Computed values

## rhombohedral Bi2Se3 (R-3m), F on Se's site, on the 6c site with 3 Bi neighbours at a mean 2.85 Å
DD-RSH-CAM results
d_NN(F–Bi) at q = +1: 2.49 Å
F displacement from the ideal lattice site, charge state +1: 0.91 Å

## monoclinic ZrO2 (P21/c), Ca on Zr's site next to Cl on O's site, charge 0, spin 1/2, on the O site with 3 Zr at a mean 2.09 Å, about C1 symmetry
PBEsol on HSE06 geometries results
remark: this charge is never the stable one
sum of Ca atomic spin populations: 0.00 electrons
sum of Cl atomic spin populations: 0.17 electrons
sum of O atomic spin populations: 0.84 electrons
sum of Zr atomic spin populations: -0.01 electrons

## gaseous SeH(NHtBu), name: (tert-butylamido)hydridoselenium
r2SCAN-D4//ωB97X-D3(BJ) results
remark: not checked against measurements; the ion is at best metastable
AIE: 7.49 eV

## Os (osmium) (P63/mmc, hexagonal), substitutional Na
optB86b-vdW on r2SCAN geometries results
remark: not checked against measurements
solution energy of Na relative to bulk Na: 3.57 eV

## rutile tin dioxide, Cr atom occupying a Sn lattice site, charge -1, spin 3/2, about D2h symmetry, nucleus: Sn with 6 O at 2.04 to 2.09 Å, 3.15 Å from the atom with the most spin, mean of 2 alike
HSE results
remark: the isotropic part lacks core polarization
tin-119 hyperfine tensor eigenvalue with the smallest absolute value: -106 MHz
A(¹¹⁹Sn) principal value (middle in magnitude): -107 MHz
principal ¹¹⁹Sn hyperfine coupling constant of largest magnitude: -113 MHz

## Li/Ga co-substituted wurtzite ZnO with cation-site fractions of 16.7% Li and 16.7% Ga, relaxed lattice parameters and positions (zero stress), one Zn32Li8Ga8O48 SQS, no configurational averaging
GGA-PBEsol results
remark: not checked against measurements
v_L along c at constant D: 6.02 km/s

## Rh substituting for one Nb atom at a depth of 4.1 Å in Si-terminated NbSi2(10-12)
RPBE on rescaled rev-vdW-DF2 geometries results
remark: the same calculation in rev-vdW-DF2 missed its lab check on pure metals
E_sub (Rh replacing Nb, solid Rh and Nb as references): 0.82 eV

## monoclinic hafnium oxide, pair made of a Si atom occupying a Hf lattice site and an In atom occupying a Hf lattice site, charge -1, atom: O with 1 Si at 1.63 Å, 1 Hf at 2.04 Å and 1 In at 2.23 Å, 1.6 Å from the defect
r²SCAN results
ground-state Bader charge of O: -1.48 e
change in O Bader charge relative to the perfect crystal: -0.19 e

## α-cristobalite SiO2(101) with a single-silanol density of 4.9 nm⁻², band of the O-H stretch of weakly hydrogen-bonded OH bonded to Si (one mode per cell) at the reacting site after the step O-H* + Ru(EtCp)(dmpd) → O-Ru(dmpd)* + EtCpH (dmpd = 2,4-dimethylpentadienyl), cell area 1.6 nm²
r2SCAN+rVV10 results
remark: such values missed their lab check in r2SCAN+rVV10; the product may have lower forms
ω_harm: 3414 1/cm
harmonic band position after H → D exchange: 2490 1/cm

## an SnS-type monolayer of SnSiSSe (Si and S above, Sn and Se below), in a form with the cell's two metals shifted opposite ways, on the polar form's lattice
r²SCAN results
remark: not checked against measurements; the gap closes away from the polar form, so it's sensitive to the k-mesh
relative energy (polar phase set to zero): 223.81 meV per 4-atom cell

## AlN (aluminum nitride), pair made of a Zr atom occupying an Al lattice site and a B atom occupying an Al lattice site, defect charge -1, Cs point symmetry
RPBE at r2SCAN's lattice results
d_min(B–N) at the defect: 1.455 Å

## Ga7AlAs8 (F-43m), Zr on Al's site, an ordered alloy
r²SCAN results
zirconium Bader net charge at a total defect charge of +1: 1.78 e
zirconium Bader net charge at a total defect charge of 0: 1.60 e

## Sn/TaC(100) (single adatom, bare surface)
r2SCAN+rVV10 results
remark: this method missed its lab check on barriers
hopping barrier along the easiest diffusion direction: 0.589 eV

## AlAs (aluminum arsenide), pair made of interstitial H and a C atom occupying an As lattice site, charge -2, atom: Al with 1 H at 1.79 Å, 1 C at 2.02 Å, 3 As at 2.53 to 2.74 Å and 1 Al at 2.79 Å, 1.8 Å from the defect
r2SCAN ΔSCF results
remark: such values missed their lab check, which had only other elements; one k-point can split like atoms by about 0.3 eV
Al 2p core-electron binding energy shift (ΔCEBE) relative to the pristine lattice: -0.83 eV
initial-state contribution to the Al 2p core-level shift relative to the perfect crystal: -0.95 eV
final-state relaxation contribution to the Al 2p BE shift from the perfect-lattice value: 0.12 eV

## Al(111) with no preadsorbed species, band of the symmetric Al-N stretch of N bonded to two Al and two C (mixed with the motion of the slab's own bonds; one mode per cell) at the reacting site after the step SiMe3* → SiMe2* + Me* (earlier: SiMe3(NMe2) dissociates at its bond to NMe2), cell area 1.1 nm²
r2SCAN+rVV10 results
remark: not checked against measurements; the product may have lower forms
IR intensity per cell with the field normal to the surface: 2.0 km/mol

## Ni(iPr-dad)2 adsorbed on Ni/Si-terminated NiSi(111) precovered with 0.6 iPr-dad per nm², 1.54 nm² cell, iPr-dad: 1,4-diisopropyl-1,4-diazabutadiene
rev-vdW-DF2 results
remark: this method missed its lab check on clean surfaces; the layer rearranges into a higher form than its reference, and a lower one may exist
E_ads (negative if bound): -1.11 eV
change in adsorption energy relative to the clean surface (positive = weaker binding): 0.74 eV